Relaxed structures from a DFT study of F on S's site in free-standing monolayer MoS2 (2H) under 2% biaxial compression

They can include metastable forms and reference structures, such as a clean host or a free molecule. Learned potentials proposed many of the starting structures, and made any amorphous part.

A slab (FMo36S71, charge -1), relaxed in HSE06:
108
Lattice="18.5239 0 0 -9.262 16.0422 0 0 0 19" pbc="T T F"
S -0.021 1.771 7.901
S 3.141 1.765 7.852
S 6.202 1.778 7.939
S 1.555 4.511 7.852
S 4.654 4.469 7.926
S 3.097 7.155 7.939
S 9.275 1.783 7.977
S 12.355 1.784 7.987
S 15.459 1.798 7.998
S -1.563 4.405 7.984
S 7.738 4.462 7.97
S 10.819 4.461 7.998
S 13.899 4.455 8.005
S -3.09 7.107 8.008
S -0.013 7.137 7.954
S 6.19 7.144 7.97
S 9.275 7.137 7.999
S 12.355 7.13 8.013
S -4.637 9.8 8.011
S -1.554 9.801 7.989
S 1.54 9.813 7.969
S 4.638 9.814 7.977
S 7.729 9.813 7.999
S 10.809 9.808 8.013
S -6.196 12.486 8.008
S -3.095 12.469 7.989
S -0.004 12.475 7.98
S 3.088 12.48 7.979
S 6.179 12.481 7.987
S 9.264 12.483 8.005
S -4.63 15.135 7.954
S -1.537 15.143 7.969
S 1.547 15.15 7.979
S -7.772 15.159 7.984
S 4.633 15.152 7.978
S 7.744 15.162 7.998
Mo 1.568 2.686 9.315
Mo 3.08 0.023 9.489
Mo 6.173 0.004 9.519
Mo 9.261 -0.001 9.543
Mo 15.435 -0.001 9.549
Mo 4.635 2.672 9.473
Mo 7.719 2.673 9.532
Mo 0.016 5.328 9.489
Mo 6.179 5.35 9.521
Mo 3.088 5.351 9.473
Mo 1.546 8.017 9.519
Mo 4.63 8.022 9.532
Mo -0.001 10.692 9.547
Mo 3.086 10.694 9.543
Mo -1.546 13.368 9.547
Mo 1.542 13.367 9.547
Mo -0.018 0.079 9.559
Mo -1.486 2.619 9.559
Mo 10.808 2.67 9.557
Mo 13.89 2.672 9.563
Mo 9.266 5.347 9.558
Mo 12.357 5.344 9.577
Mo 15.448 5.318 9.575
Mo -4.625 8.015 9.579
Mo -1.538 8.013 9.552
Mo 7.721 8.025 9.558
Mo 10.81 8.023 9.579
Mo -6.177 10.703 9.579
Mo -3.087 10.694 9.566
Mo 6.173 10.699 9.557
Mo 9.263 10.703 9.577
Mo -4.635 13.377 9.552
Mo 4.63 13.37 9.551
Mo 7.715 13.367 9.563
Mo 10.786 13.393 9.576
Mo 3.088 16.04 9.551
S 3.001 1.821 11.011
S 1.534 4.361 11.01
F -0.377 1.568 11.064
S 6.144 1.79 11.08
S 9.25 1.78 11.112
S 12.346 1.774 11.127
S 15.45 1.778 11.112
S -1.471 4.414 11.109
S 4.611 4.444 11.053
S 10.802 4.449 11.132
S 13.904 4.442 11.145
S 7.703 4.451 11.105
S -3.064 7.111 11.134
S 0.021 7.093 11.084
S 3.079 7.099 11.08
S 6.163 7.119 11.105
S 9.255 7.126 11.133
S 12.355 7.126 11.148
S -4.625 9.807 11.143
S -1.534 9.796 11.124
S 1.545 9.787 11.104
S 4.623 9.794 11.112
S 7.71 9.804 11.132
S 10.805 9.81 11.148
S -6.179 12.506 11.134
S -3.089 12.489 11.124
S -0.002 12.476 11.115
S 3.083 12.474 11.114
S 6.166 12.479 11.128
S 9.255 12.494 11.145
S 1.539 15.149 11.114
S -7.718 15.236 11.109
S -4.652 15.187 11.084
S -1.557 15.16 11.104
S 4.632 15.152 11.121
S 7.722 15.165 11.111

A slab (FMo36S71, charge -1, net moment 2 μB), relaxed in HSE06:
108
Lattice="18.5239 0 0 -9.262 16.0422 0 0 0 19" pbc="T T F"
S 0 1.775 7.908
S 3.126 1.765 7.889
S 15.398 1.764 7.889
S -1.562 4.493 7.878
S 1.562 4.492 7.878
S 4.643 4.46 7.945
S 13.881 4.46 7.945
S -3.096 7.147 7.949
S 0 7.149 7.938
S 3.096 7.146 7.949
S 6.19 1.776 7.95
S 9.262 1.779 7.967
S 12.334 1.776 7.951
S 7.723 4.456 7.967
S 10.801 4.456 7.967
S 6.18 7.136 7.971
S 9.262 7.133 7.98
S 12.344 7.136 7.971
S -4.635 9.811 7.976
S -1.546 9.815 7.965
S 1.546 9.815 7.965
S 4.636 9.811 7.976
S 7.721 9.807 7.985
S 10.803 9.807 7.985
S -6.181 12.479 7.979
S -3.088 12.478 7.973
S 0 12.48 7.972
S 3.089 12.478 7.973
S 6.181 12.479 7.98
S 9.262 12.475 7.983
S -7.748 15.147 7.968
S -4.631 15.141 7.959
S -1.541 15.147 7.967
S 1.542 15.147 7.967
S 4.631 15.141 7.96
S 7.747 15.147 7.968
Mo 1.576 2.69 9.387
Mo 16.948 2.692 9.386
Mo 0 0.023 9.54
Mo 3.077 0.001 9.511
Mo 6.174 0 9.527
Mo 12.35 0 9.528
Mo 15.448 0.001 9.512
Mo 4.633 2.665 9.498
Mo 7.718 2.671 9.532
Mo 10.807 2.671 9.533
Mo 13.891 2.665 9.499
Mo -3.083 5.349 9.496
Mo 0 5.34 9.473
Mo 3.083 5.349 9.495
Mo 6.175 5.346 9.528
Mo 9.262 5.345 9.541
Mo 12.35 5.346 9.529
Mo -4.629 8.021 9.535
Mo -1.544 8.023 9.518
Mo 1.544 8.023 9.518
Mo 4.63 8.021 9.535
Mo 7.718 8.021 9.548
Mo 10.807 8.021 9.548
Mo -6.175 10.698 9.549
Mo -3.087 10.697 9.541
Mo 0 10.696 9.536
Mo 3.087 10.697 9.541
Mo 6.175 10.698 9.55
Mo -7.723 13.373 9.549
Mo -4.631 13.371 9.54
Mo -1.544 13.369 9.54
Mo 1.544 13.369 9.54
Mo 4.631 13.371 9.541
Mo 7.723 13.373 9.549
Mo 0 16.04 9.536
Mo 9.262 10.697 9.555
F -0.002 1.534 10.953
S 3.031 1.802 11.047
S 15.493 1.803 11.046
S -1.516 4.404 11.032
S 1.516 4.403 11.032
S 6.157 1.785 11.091
S 9.262 1.782 11.103
S 12.367 1.785 11.091
S 4.612 4.445 11.072
S 13.912 4.445 11.072
S 7.711 4.452 11.103
S 10.813 4.452 11.103
S -3.075 7.111 11.087
S 0 7.102 11.067
S 3.075 7.111 11.087
S 6.167 7.121 11.106
S 9.262 7.125 11.114
S 12.358 7.121 11.106
S -4.626 9.799 11.11
S -1.541 9.794 11.101
S 1.541 9.794 11.101
S 4.626 9.799 11.111
S 7.716 9.802 11.12
S 10.809 9.803 11.12
S -6.173 12.485 11.114
S -3.087 12.48 11.11
S 0 12.477 11.107
S 3.088 12.48 11.11
S 6.174 12.485 11.114
S 9.262 12.484 11.122
S -7.719 15.175 11.098
S -4.644 15.166 11.092
S -1.549 15.155 11.103
S 1.549 15.155 11.103
S 4.644 15.166 11.093
S 7.719 15.175 11.098

A slab (FMo36S71, charge -1), relaxed in HSE06:
108
Lattice="18.5239 0 0 -9.262 16.0422 0 0 0 19" pbc="T T F"
S 0 1.764 7.909
S 3.111 1.765 7.899
S 15.413 1.765 7.899
S -1.566 4.489 7.874
S 1.566 4.488 7.874
S 4.641 4.458 7.948
S 13.883 4.459 7.948
S -3.096 7.145 7.949
S 3.097 7.145 7.949
S 0 7.153 7.933
S 6.186 1.777 7.953
S 9.262 1.78 7.97
S 12.338 1.777 7.954
S 7.722 4.456 7.97
S 10.802 4.456 7.97
S 6.179 7.134 7.972
S 9.262 7.131 7.981
S 12.345 7.134 7.972
S -4.635 9.81 7.976
S -1.547 9.818 7.963
S 1.547 9.818 7.963
S 4.636 9.81 7.976
S 7.721 9.805 7.986
S 10.804 9.805 7.986
S -6.181 12.478 7.982
S -3.09 12.481 7.975
S 0 12.483 7.972
S 3.091 12.481 7.975
S 6.181 12.478 7.982
S 9.262 12.472 7.984
S -7.749 15.146 7.975
S -4.636 15.145 7.965
S -1.543 15.149 7.97
S 1.543 15.149 7.97
S 4.636 15.145 7.965
S 7.75 15.146 7.976
Mo -1.544 2.706 9.39
Mo 1.544 2.706 9.39
Mo 3.071 0 9.519
Mo 6.171 0.002 9.53
Mo 9.262 -0.001 9.539
Mo 12.353 0.002 9.531
Mo 15.453 0.001 9.519
Mo 4.629 2.667 9.5
Mo 7.716 2.67 9.535
Mo 10.809 2.67 9.535
Mo 13.895 2.668 9.5
Mo -3.08 5.349 9.498
Mo 0 5.342 9.467
Mo 3.08 5.349 9.498
Mo 6.172 5.346 9.531
Mo 9.262 5.344 9.543
Mo 12.352 5.346 9.531
Mo -4.628 8.021 9.536
Mo -1.544 8.024 9.515
Mo 1.544 8.024 9.515
Mo 4.629 8.021 9.536
Mo 7.717 8.019 9.549
Mo 10.807 8.019 9.549
Mo -3.087 10.698 9.541
Mo 0 10.698 9.535
Mo 3.087 10.698 9.541
Mo -4.632 13.372 9.543
Mo -1.545 13.371 9.541
Mo 1.545 13.371 9.541
Mo 4.633 13.372 9.543
Mo 0.001 0.018 9.553
Mo -6.175 10.696 9.55
Mo 6.175 10.696 9.55
Mo 9.262 10.694 9.556
Mo 7.724 13.369 9.552
Mo 10.8 13.369 9.552
F -0.002 1.482 11.006
S 3.015 1.811 11.04
S 15.509 1.811 11.041
S -1.501 4.411 11.039
S 1.502 4.411 11.039
S 6.153 1.786 11.094
S 9.262 1.783 11.105
S 12.371 1.786 11.094
S 4.609 4.445 11.075
S 13.915 4.445 11.075
S 7.71 4.452 11.105
S 10.814 4.452 11.105
S -3.072 7.112 11.087
S 0 7.104 11.062
S 3.073 7.112 11.087
S 6.165 7.121 11.108
S 9.262 7.124 11.115
S 12.359 7.121 11.108
S -4.625 9.799 11.111
S -1.54 9.794 11.099
S 1.54 9.794 11.099
S 4.625 9.799 11.111
S 7.715 9.8 11.121
S 10.809 9.8 11.121
S -6.173 12.482 11.116
S -3.087 12.48 11.111
S 0 12.477 11.107
S 3.088 12.48 11.111
S 6.173 12.482 11.116
S 9.262 12.479 11.126
S -7.718 15.166 11.105
S -4.645 15.167 11.097
S -1.549 15.156 11.105
S 1.55 15.156 11.105
S 4.646 15.167 11.098
S 7.718 15.166 11.104

A slab (FMo36S71, charge -2, net moment 1 μB), relaxed in r2SCAN+rVV10:
108
Lattice="18.6531 0 0 -9.3265 16.154 0 0 0 19" pbc="T T F"
S 0.01 1.8 7.805
S 3.155 1.782 7.865
S 1.566 4.532 7.865
S 4.684 4.499 7.941
S 6.241 1.791 7.958
S 9.341 1.796 7.997
S 12.448 1.795 8
S 15.575 1.814 8.009
S -1.58 4.412 8.002
S 7.789 4.491 7.99
S 10.892 4.491 8.014
S 13.991 4.489 8.017
S -3.111 7.165 8.008
S -0.015 7.181 7.966
S 3.117 7.2 7.958
S 6.23 7.192 7.99
S 9.338 7.186 8.018
S 12.44 7.181 8.027
S -4.668 9.869 8.022
S -1.564 9.869 8.002
S 1.551 9.879 7.985
S 4.671 9.883 7.997
S 7.781 9.879 8.015
S 10.885 9.875 8.027
S -6.232 12.569 8.008
S -3.115 12.557 8.002
S -0.002 12.562 7.994
S 3.11 12.567 7.995
S 6.224 12.574 8
S 9.33 12.564 8.017
S -4.668 15.242 7.966
S -1.549 15.249 7.985
S -7.849 15.272 8.002
S 1.558 15.255 7.995
S 4.67 15.26 7.989
S 7.805 15.273 8.01
Mo 1.556 2.691 9.332
Mo 3.092 0.025 9.505
Mo 6.211 0.002 9.544
Mo 4.661 2.692 9.499
Mo 0.013 5.356 9.505
Mo 3.108 5.381 9.499
Mo 6.218 5.384 9.55
Mo 1.553 8.069 9.544
Mo 15.547 0.001 9.568
Mo -0.035 0.18 9.556
Mo -1.417 2.57 9.555
Mo 7.77 2.689 9.559
Mo 10.89 2.686 9.582
Mo 13.988 2.699 9.582
Mo 9.328 5.384 9.585
Mo 12.441 5.383 9.598
Mo 15.543 5.373 9.587
Mo -4.651 8.073 9.599
Mo -1.55 8.066 9.571
Mo 4.66 8.076 9.56
Mo 7.773 8.079 9.585
Mo 10.887 8.08 9.603
Mo -6.215 10.781 9.599
Mo -3.108 10.769 9.587
Mo -0.002 10.767 9.57
Mo 3.107 10.768 9.568
Mo 6.217 10.78 9.582
Mo 9.328 10.775 9.599
Mo -4.669 13.469 9.571
Mo -1.557 13.46 9.57
Mo 1.553 13.46 9.571
Mo 4.663 13.468 9.575
Mo 7.777 13.456 9.583
Mo 10.871 13.467 9.588
Mo -0.001 16.152 9.568
Mo 3.115 16.15 9.574
S 3.01 1.825 11.038
S 1.532 4.385 11.037
S 6.182 1.799 11.114
S 9.318 1.791 11.145
S 15.577 1.788 11.147
S -1.492 4.404 11.114
S 4.638 4.472 11.09
S 7.755 4.48 11.141
S 0.014 7.13 11.111
S 3.095 7.145 11.114
S 6.203 7.168 11.141
S 1.553 9.853 11.136
S 4.656 9.865 11.145
S -0.002 12.562 11.147
S 3.106 12.562 11.147
S -4.697 15.293 11.111
S -1.571 15.264 11.136
S 1.552 15.254 11.147
S 7.784 15.289 11.146
S -7.811 15.353 11.114
F -0.324 1.609 11.195
S 12.446 1.785 11.161
S 10.879 4.48 11.166
S 14.005 4.477 11.169
S -3.083 7.164 11.168
S 9.322 7.176 11.167
S 12.444 7.177 11.178
S -4.656 9.876 11.172
S -1.546 9.861 11.153
S 7.765 9.874 11.167
S 10.884 9.879 11.178
S -6.218 12.594 11.169
S -3.113 12.576 11.153
S 6.215 12.578 11.162
S 9.326 12.582 11.17
S 4.676 15.263 11.152

A slab (FMo36S71, charge -2, net moment 1 μB), relaxed in r2SCAN+rVV10:
108
Lattice="18.6531 0 0 -9.3265 16.154 0 0 0 19" pbc="T T F"
S 0 1.783 7.805
S 9.327 12.539 7.942
S -7.74 15.223 7.867
S 7.739 15.222 7.865
S 6.207 1.804 8.01
S 9.327 1.799 8.024
S 12.447 1.804 8.01
S 3.057 1.854 8.003
S 15.596 1.853 8.002
S -1.556 4.45 8.011
S 1.557 4.451 8.01
S 4.665 4.484 8.018
S 7.771 4.482 8.029
S 10.882 4.482 8.029
S 13.989 4.484 8.019
S -3.103 7.168 8.002
S 0 7.172 7.99
S 3.103 7.168 8.002
S 6.216 7.167 8.016
S 9.327 7.165 8.02
S 12.438 7.167 8.017
S -4.657 9.859 7.999
S -1.552 9.869 7.997
S 1.552 9.869 7.997
S 4.657 9.859 7.998
S 7.768 9.854 7.992
S 10.886 9.854 7.992
S -6.203 12.546 7.96
S 6.203 12.545 7.959
S -3.101 12.563 7.987
S 0 12.566 7.996
S 3.1 12.562 7.986
S -4.654 15.268 7.968
S -1.552 15.265 8.003
S 1.551 15.265 8.003
S 4.653 15.267 7.967
Mo 18.651 0 9.333
Mo 3.078 0.002 9.507
Mo 15.575 0.001 9.505
Mo -7.774 13.463 9.501
Mo -4.669 13.467 9.545
Mo 4.669 13.466 9.545
Mo 7.774 13.463 9.5
Mo 6.207 0.001 9.573
Mo 9.326 -0.001 9.588
Mo 12.446 0 9.572
Mo -1.38 2.632 9.556
Mo 1.381 2.634 9.556
Mo 4.654 2.698 9.589
Mo 7.763 2.683 9.601
Mo 10.891 2.683 9.601
Mo 14 2.697 9.589
Mo 0 5.381 9.568
Mo 3.116 5.382 9.584
Mo 6.213 5.38 9.6
Mo 9.327 5.378 9.605
Mo 12.44 5.379 9.601
Mo 15.538 5.382 9.584
Mo -4.654 8.071 9.584
Mo -1.549 8.073 9.576
Mo 1.549 8.073 9.576
Mo 4.654 8.071 9.584
Mo 7.771 8.075 9.587
Mo 10.883 8.075 9.587
Mo -6.216 10.772 9.561
Mo -3.108 10.771 9.57
Mo 0 10.771 9.573
Mo 3.108 10.771 9.57
Mo 6.216 10.772 9.561
Mo 9.327 10.768 9.551
Mo -1.555 13.464 9.572
Mo 1.555 13.463 9.571
S -7.85 15.327 11.038
S 7.848 15.326 11.039
S 3.006 1.781 11.115
S 15.648 1.779 11.115
S -1.532 4.46 11.147
S 1.533 4.462 11.147
S -4.665 9.88 11.147
S -1.554 9.874 11.149
S 1.554 9.874 11.149
S 4.665 9.88 11.147
S 7.775 9.889 11.143
S 10.879 9.889 11.143
S -6.24 12.593 11.116
S -3.124 12.574 11.138
S 0 12.566 11.149
S 3.124 12.574 11.138
S 6.24 12.593 11.115
S 9.326 12.592 11.092
S -4.713 15.268 11.113
S 4.712 15.267 11.112
S 6.191 1.78 11.17
S 9.327 1.785 11.174
S 12.462 1.779 11.17
F 0.002 2.167 11.195
S 4.647 4.478 11.171
S 7.766 4.48 11.18
S 10.887 4.48 11.18
S 14.007 4.478 11.171
S -3.095 7.174 11.163
S 0 7.164 11.154
S 3.095 7.174 11.163
S 6.213 7.184 11.168
S 9.327 7.185 11.169
S 12.441 7.183 11.169
S -1.568 15.254 11.155
S 1.567 15.254 11.155

A slab (FMo36S71, charge -2, net moment 3 μB), relaxed in r2SCAN+rVV10:
108
Lattice="18.6531 0 0 -9.3265 16.154 0 0 0 19" pbc="T T F"
S -0.006 1.793 7.872
S 3.104 1.819 7.934
S 12.424 1.797 7.943
S 15.517 1.796 7.87
S -1.566 4.513 7.884
S 1.573 4.469 7.936
S 13.98 4.493 7.938
S -3.11 7.189 7.941
S 0.003 7.181 7.943
S -1.555 9.881 7.948
S -6.21 12.558 7.942
S -3.101 12.558 7.947
S 6.214 12.552 7.942
S 9.327 12.553 7.939
S -7.757 15.233 7.884
S 7.762 15.232 7.872
S -4.661 15.258 7.942
S 4.654 15.25 7.932
S 6.216 1.798 7.959
S 9.319 1.795 7.964
S 4.666 4.488 7.965
S 7.769 4.493 7.965
S 10.875 4.487 7.964
S 3.111 7.176 7.961
S 6.222 7.173 7.965
S 9.319 7.175 7.966
S 12.433 7.182 7.96
S -4.663 9.871 7.959
S 1.555 9.87 7.959
S 4.66 9.865 7.964
S 7.769 9.866 7.964
S 10.881 9.867 7.961
S -0.006 12.561 7.954
S 3.103 12.557 7.953
S -1.555 15.257 7.958
S 1.546 15.253 7.954
Mo 17.077 2.698 9.399
Mo 9.322 16.134 9.401
Mo 3.092 0.011 9.497
Mo 12.436 -0.002 9.518
Mo 15.561 0.009 9.474
Mo 1.529 2.675 9.497
Mo 4.655 2.69 9.533
Mo 7.769 2.697 9.543
Mo 10.878 2.689 9.535
Mo 14.005 2.687 9.501
Mo -3.104 5.381 9.502
Mo 0.001 5.364 9.498
Mo 3.104 5.377 9.533
Mo 6.217 5.383 9.547
Mo 9.323 5.382 9.546
Mo 12.437 5.384 9.531
Mo -4.659 8.075 9.533
Mo -1.551 8.082 9.523
Mo 1.546 8.074 9.532
Mo 4.668 8.071 9.544
Mo 7.768 8.075 9.547
Mo 10.88 8.074 9.542
Mo -6.217 10.773 9.533
Mo -3.106 10.77 9.533
Mo -0.004 10.767 9.533
Mo 3.105 10.769 9.537
Mo 6.214 10.768 9.536
Mo 9.326 10.77 9.531
Mo -7.773 13.468 9.502
Mo -4.655 13.461 9.523
Mo -1.559 13.459 9.533
Mo 1.552 13.458 9.532
Mo 4.663 13.461 9.518
Mo 7.774 13.475 9.501
Mo -3.116 16.148 9.531
Mo -0.003 16.15 9.536
F 0.147 1.875 10.924
S 3.07 1.788 11.092
S 6.205 1.787 11.115
S 9.327 1.79 11.116
S 12.459 1.793 11.096
S 15.612 1.793 11.057
S -1.536 4.426 11.058
S 1.529 4.454 11.09
S 4.651 4.479 11.115
S 7.77 4.489 11.13
S 10.89 4.482 11.114
S 14.009 4.475 11.086
S -3.096 7.162 11.099
S -0.007 7.151 11.09
S 3.097 7.172 11.114
S 6.218 7.175 11.13
S 9.324 7.177 11.126
S 12.443 7.175 11.113
S -4.661 9.872 11.108
S -1.555 9.87 11.114
S 1.55 9.866 11.112
S 4.66 9.875 11.116
S 7.773 9.882 11.115
S 10.882 9.878 11.112
S -6.225 12.583 11.098
S -3.11 12.563 11.114
S -0.005 12.561 11.113
S 3.115 12.571 11.107
S 6.228 12.585 11.097
S 9.326 12.586 11.087
S -7.815 15.301 11.059
S -4.691 15.265 11.09
S -1.561 15.256 11.112
S 1.563 15.257 11.106
S 4.691 15.272 11.072
S 7.805 15.316 11.057

A slab (FMo36S71, charge +1), relaxed in HSE06:
108
Lattice="18.5239 0 0 -9.262 16.0422 0 0 0 19" pbc="T T F"
S -0.003 1.78 7.89
S 3.087 1.804 7.926
S 15.431 1.805 7.926
S -1.566 4.446 7.926
S 1.563 4.445 7.926
S -0.002 7.125 7.947
S -7.738 15.136 7.926
S 7.735 15.135 7.925
S -4.636 15.152 7.947
S 4.633 15.152 7.946
S 6.174 1.788 7.957
S 9.26 1.786 7.963
S 12.346 1.788 7.957
S 4.637 4.459 7.957
S 7.719 4.459 7.967
S 10.802 4.459 7.967
S 13.884 4.46 7.958
S -3.095 7.127 7.957
S 3.092 7.126 7.957
S 6.177 7.129 7.967
S 9.261 7.129 7.971
S 12.344 7.129 7.967
S -4.636 9.8 7.964
S -1.547 9.8 7.957
S 1.544 9.8 7.957
S 4.633 9.8 7.963
S 7.719 9.799 7.967
S 10.803 9.799 7.967
S -6.181 12.472 7.957
S -3.092 12.476 7.957
S -0.001 12.476 7.958
S 3.089 12.475 7.957
S 6.178 12.471 7.957
S 9.261 12.467 7.958
S -1.546 15.153 7.957
S 1.543 15.153 7.957
Mo -0.002 0.007 9.466
Mo 3.062 0.013 9.496
Mo 6.165 0.004 9.521
Mo 9.26 0.001 9.528
Mo 12.356 0.004 9.521
Mo 15.46 0.013 9.496
Mo -1.538 2.668 9.467
Mo 1.532 2.667 9.467
Mo 4.621 2.674 9.523
Mo 7.714 2.675 9.533
Mo 10.807 2.675 9.533
Mo 13.899 2.674 9.523
Mo -0.001 5.318 9.496
Mo 3.082 5.338 9.523
Mo 6.173 5.346 9.535
Mo 9.261 5.347 9.539
Mo 12.348 5.347 9.535
Mo 15.439 5.339 9.523
Mo -1.545 8.011 9.521
Mo 1.543 8.01 9.521
Mo 4.63 8.016 9.532
Mo 7.717 8.02 9.539
Mo 10.804 8.02 9.539
Mo 13.891 8.017 9.533
Mo -3.09 10.693 9.528
Mo -0.001 10.69 9.525
Mo 3.088 10.693 9.528
Mo 6.176 10.695 9.533
Mo 9.261 10.694 9.535
Mo 12.345 10.695 9.533
Mo -4.641 13.372 9.521
Mo -1.548 13.369 9.525
Mo 1.545 13.369 9.525
Mo 4.638 13.372 9.521
Mo 7.722 13.374 9.523
Mo 10.8 13.374 9.523
F -0.002 1.781 10.707
S 3.043 1.787 11.066
S 6.162 1.781 11.094
S 9.26 1.781 11.1
S 12.358 1.781 11.095
S 15.477 1.787 11.066
S -1.528 4.416 11.066
S 1.526 4.415 11.066
S 4.623 4.451 11.097
S 7.714 4.453 11.106
S 10.806 4.453 11.106
S 13.898 4.452 11.097
S -3.083 7.12 11.095
S -0.001 7.1 11.079
S 3.08 7.119 11.094
S 6.17 7.128 11.106
S 9.261 7.129 11.11
S 12.351 7.128 11.106
S -4.631 9.803 11.1
S -1.544 9.795 11.092
S 1.541 9.795 11.092
S 4.629 9.803 11.1
S 7.716 9.805 11.106
S 10.805 9.805 11.106
S -6.181 12.486 11.095
S -3.094 12.481 11.092
S -0.001 12.476 11.092
S 3.092 12.481 11.092
S 6.178 12.485 11.094
S 9.261 12.483 11.097
S -7.746 15.184 11.066
S -4.657 15.165 11.079
S -1.552 15.153 11.092
S 1.549 15.153 11.092
S 4.655 15.165 11.078
S 7.742 15.183 11.066

A slab (FMo36S71, net moment 1 μB), relaxed in HSE06:
108
Lattice="18.5239 0 0 -9.262 16.0422 0 0 0 19" pbc="T T F"
S -0.004 1.78 7.923
S 3.139 1.763 7.868
S 6.197 1.776 7.945
S 1.553 4.51 7.868
S 4.647 4.465 7.936
S 3.093 7.152 7.945
S 9.27 1.781 7.972
S 12.35 1.785 7.976
S 15.437 1.798 7.961
S -1.57 4.43 7.961
S 7.731 4.459 7.966
S 10.811 4.459 7.985
S 13.889 4.457 7.986
S -3.095 7.121 7.988
S -0.013 7.134 7.959
S 6.183 7.139 7.966
S 9.268 7.133 7.986
S 12.349 7.13 7.995
S -4.637 9.8 7.995
S -1.552 9.802 7.982
S 1.539 9.809 7.968
S 4.634 9.811 7.972
S 7.723 9.806 7.985
S 10.805 9.803 7.995
S -6.186 12.475 7.988
S -3.093 12.471 7.982
S -0.004 12.475 7.976
S 3.086 12.478 7.973
S 6.177 12.476 7.976
S 9.261 12.473 7.986
S -7.754 15.142 7.962
S -4.633 15.137 7.959
S -1.541 15.144 7.968
S 1.544 15.149 7.973
S 4.63 15.15 7.967
S 7.733 15.143 7.962
Mo 1.597 2.704 9.36
Mo 3.068 0.008 9.501
Mo 6.171 0.002 9.524
Mo 9.261 -0.001 9.54
Mo 12.351 0 9.54
Mo 15.445 0.004 9.526
Mo 18.506 0.019 9.518
Mo 16.988 2.648 9.518
Mo 4.635 2.668 9.488
Mo 7.719 2.672 9.531
Mo 10.807 2.672 9.547
Mo 13.894 2.67 9.547
Mo -0.003 5.326 9.501
Mo 6.176 5.348 9.523
Mo 9.262 5.346 9.549
Mo 3.084 5.354 9.488
Mo -1.545 8.014 9.545
Mo 1.544 8.016 9.524
Mo 4.63 8.022 9.532
Mo 7.718 8.022 9.549
Mo -0.002 10.692 9.544
Mo 3.086 10.694 9.54
Mo 6.174 10.697 9.548
Mo -4.637 13.371 9.545
Mo -1.547 13.368 9.544
Mo 1.543 13.368 9.542
Mo 4.632 13.37 9.541
Mo 7.716 13.371 9.548
Mo 12.35 5.345 9.56
Mo 15.441 5.332 9.554
Mo 10.805 8.021 9.563
Mo 13.893 8.016 9.563
Mo -3.09 10.693 9.556
Mo 9.26 10.697 9.56
Mo 12.345 10.697 9.563
Mo 10.794 13.38 9.554
F -0.214 1.658 10.846
S 3.03 1.808 11.031
S 1.537 4.393 11.031
S 6.154 1.788 11.086
S 9.254 1.781 11.108
S 12.35 1.777 11.114
S 15.454 1.779 11.098
S -1.509 4.418 11.091
S 4.614 4.446 11.063
S 13.897 4.447 11.124
S 7.706 4.452 11.103
S 10.801 4.45 11.122
S -3.077 7.117 11.122
S 0.009 7.1 11.088
S 3.082 7.109 11.086
S 6.165 7.121 11.104
S 9.255 7.125 11.123
S 12.349 7.126 11.132
S -4.631 9.804 11.129
S -1.54 9.796 11.117
S 1.544 9.791 11.104
S 4.626 9.798 11.109
S 7.711 9.802 11.122
S 10.802 9.805 11.132
S -6.181 12.492 11.122
S -3.092 12.484 11.117
S -0.001 12.476 11.111
S 3.087 12.477 11.109
S 6.17 12.48 11.114
S 9.256 12.486 11.125
S -7.734 15.199 11.091
S -4.652 15.174 11.088
S -1.554 15.157 11.104
S 1.543 15.151 11.109
S 4.641 15.157 11.104
S 7.724 15.168 11.099
